Simulation summary

In3NSb2 in P3m1 | r2SCAN meta-GGA | V/N 28 Å^3/atom
Ge4Nb4Ta2TiZr in I4mm | AM05 (remark: doubtful: it includes the strain energy of another functional's geometry) | enthalpy of mixing ΔH_mix from the P4mm end members TiTaNb2Ge2 and ZrTaNb2Ge2 5.370 meV/atom